DFT results

[HSE06] V_O near the a-HfO2/a-In2O3 interface, 1.7 Å into the amorphous HfO2 from interface 2, at a site bonded to 3 Hf + 1 In (remark: one site in one model; shallow levels aren't counted; a nearby site is lower; a lower state of another sort isn't counted; a lower structure may be missing): charge state stable throughout the band gap of amorphous In2O3 = 2 e